Compound  Space group  System  Functional  Remark  Result
β-Ga2O3  -  vacancy on the Ga sublattice (VGa), Ga site type: 4 × O at mean 1.84 Å, spin polarization 1 μB at q = 0 and 2 μB at q = -1, metastable minimum used for q = 0  DFT-HSE06  one charge is never the lowest (negative U); may be a broken-symmetry spin state; such energies were too low in their lab check  vertical emission energy if radiative (electron capture at charge 0) 1.55 eV; vertical photoionization energy (electron release from charge -1) 4.07 eV
beta-Si3N4  -  Fe interstitial defect (Fe_{i}), total magnetic moment 3 μB for q = -1 and 2 μB for q = -2, metastable configuration at q = -2  DD-r2SCAN  such values missed their lab check  vertical emission energy if radiative (electron capture at charge -1) 0.46 eV; vertical photoionization energy (electron release from charge -2) 1.85 eV; vertical emission energy if radiative (hole capture at charge -2) 5.10 eV; vertical photoionization energy (hole release from charge -1) 6.49 eV
monoclinic HfO2  -  Mg substitutional on Hf (MgHf), μ_tot(q = -1) = 1 μB, μ_tot(q = -2) = 0 μB  HISS  one charge is never the lowest (negative U); such values missed their lab check  vertical emission energy if radiative (electron capture at charge -1) 3.38 eV; vertical photoionization energy (electron release from charge -2) 6.40 eV
diamond cubic Si  -  complex formed by a substitutional C impurity and a substitutional Au impurity (CSi–AuSi), μ_tot(q = +1) = 0 μB, μ_tot(q = 0) = 1 μB  DFT-HSE06  such energies were too low in their lab check  vertical emission energy if radiative (electron capture at charge +1) 0.78 eV; vertical photoionization energy (electron release from charge 0) 0.98 eV; vertical emission energy if radiative (hole capture at charge 0) 0.16 eV; vertical photoionization energy (hole release from charge +1) 0.37 eV
monoclinic ZrO2  -  Os substitutional on Zr (OsZr), μ_tot(q = 0) = 2 μB, μ_tot(q = -1) = 1 μB  HISS  the host also self-traps holes; such values missed their lab check  vertical emission energy if radiative (hole capture at charge -1) 3.16 eV; vertical photoionization energy (hole release from charge 0) 5.02 eV
wurtzite GaN  P63mc  K on Ga's site, net spin 2 μB at charge 0 and 1 μB at charge -1  DFT-HSE06  the spin is unsure; such energies were too low in their lab check  vertical emission energy if radiative (electron capture at charge 0) 1.43 eV; vertical photoionization energy (electron release from charge -1) 2.63 eV; vertical emission energy if radiative (hole capture at charge -1) 0.58 eV; vertical photoionization energy (hole release from charge 0) 1.78 eV
4H-SiC  #186  Re substitutional on Si (ReSi), Si(h) site, total magnetization 1 μ_B (q = 0) and 0 μ_B (q = -1)  DFT-HSE06  such energies were too low in their lab check  vertical emission energy if radiative (electron capture at charge 0) 0.27 eV; vertical photoionization energy (electron release from charge -1) 0.74 eV; vertical emission energy if radiative (hole capture at charge -1) 2.41 eV; vertical photoionization energy (hole release from charge 0) 2.87 eV
diamond-cubic Ge  Fd-3m  Ta on Ge's site, net spin 1 μB at charge 0 and 2 μB at charge -1  DFT-r2SCAN  such energies were too low in their lab check  vertical emission energy if radiative (electron capture at charge 0) 0.28 eV; vertical photoionization energy (electron release from charge -1) 0.34 eV; vertical emission energy if radiative (hole capture at charge -1) 0.11 eV; vertical photoionization energy (hole release from charge 0) 0.17 eV